## bare, unpassivated (001) surface of the C54 polymorph of TiSi2, N atom (bonded to 2 H and N) of intact adsorbed N2H4, surface coverage 0.64 nm⁻²
RPBE ΔSCF on r2SCAN+rVV10 geometries results
remark: not checked against measurements; the thin slab distorts; the surface is metastable, as it has a lower form
core-level N 1s binding-energy shift (relative to N bonded to 2 H and N in gaseous N2H4, after adding the adsorbate-free surface's work function): -2.18 eV

## bare, step-free CsCl-type IrAl(100) surface with Ir as the terminating layer, primitive surface unit cell
PBEsol + Boltzmann transport results
remark: the same calculation in r2SCAN missed its lab check on pure metals
diffuseness 1 - p of electron scattering (share of drift momentum lost, 0 if specular): 0.008
added resistivity times thickness per surface of a thick film: 0.37 μΩ cm nm
diffuseness 1 - p of electron scattering (share of drift momentum lost, 0 if specular) (before relaxation): 0.005
added resistivity times thickness per surface of a thick film (if it were fully diffuse): 48.34 μΩ cm nm

## an extra Mo atom in amorphous HfSiO4, charge +3, Fermi level at mid-gap, mean over cells' lowest sites
HSE06 on r2SCAN geometries results
remark: not checked against measurements; a learned potential made the glass
solution energy (against a free Mo atom): -3.89 eV

## atomic Cl adsorbed on Co/Si-terminated CoSi(100)
rev-vdW-DF2 results
remark: this method missed its lab check
adsorption energy (negative if bound): -3.45 eV
formation energy (against HCl(g) and H2(g)): -1.17 eV

## cyclo-C(CH2CH3)(O)CCCCH adsorbed on Ru(10-15)
rev-vdW-DF2 results
shortest bond from adsorbate O to surface Ru: 2.05 Å
shortest bond from adsorbate C to surface Ru: 2.07 Å
longest C-C bond length within the adsorbate: 1.54 Å
C-O bond length within the adsorbate: 1.49 Å

## m-hafnia, point defect Co_Hf, charge 0, spin 5/2, about C1 symmetry, nucleus: O with 1 Co at 2.06 Å and 3 Hf at 2.12 to 2.22 Å, 2.06 Å from the atom with the most spin
DFT-HSE06 results
remark: a lower, rearranged state exists
net p spin on the atom (in its PAW sphere): 0.072 electrons

## Mo (space group Im-3m), Mo vacancy
LAK + defect scattering theory results
residual resistivity in the dilute limit: 7.58 μΩ cm per at.%

## β-silicon nitride (space group P63/m), (V_N + Ge_Si) complex, charge -2, spin 1/2, on the N site with 3 Si at a mean 1.74 Å, about Cs symmetry, nucleus: N with 3 Si at 1.73 to 1.74 Å, 3.52 Å from the atom with the most spin, mean of 2 alike
r2SCAN on HSE06 geometries results
quadrupole coupling eQVzz/h of ¹⁴N: -2.21 MHz
net spin on the atom (in its Voronoi cell): 0.011 electrons